Computed values

Task: estimate the PBEsol+DMFT result for TaPd$_{2}$Zn (110) (space group P4/mmm) (4.0 Å film).
Answer: maximum long-time d-shell magnetic moment in the paramagnetic phase 0.017 μB, maximum instantaneous local moment of a d shell 0.666 μB and QP mass enhancement 1.011